First-principles data

Cs2SbTl (P21/m), (010) slab, 7.1 Å thin film by HSE06 -> calculated band gap 0.75 eV
Ga2MgTe4 (I-42m), (101) slab, 16.1 Å thin film by PBEsol -> ionization energy 5.25 eV
GeSeSnTe (Pm), 2D sheet, number of layers: 1 by LDA -> calculated band gap 0.41 eV
TiCu4 (I4/m), Mg substituting for Ti, 1 in 6 by PBEsol (remark: doubtful: it relaxed to a cell whose proportions differ from the given one's by over 8%) -> density of states within about 0.4 eV of the Fermi level 0.356 states/eV per atom